Calculated properties

* the reaction MoO(CH3)Cl2* → MoO(CH3)Cl* + Cl* on Mo(110): optB88-vdW//rev-vdW-DF2 (remark: this method puts whole depositions too far uphill; a bond is so stretched that an adsorbate may be little more than its pieces) reaction energy with each species adsorbed separately -0.39 eV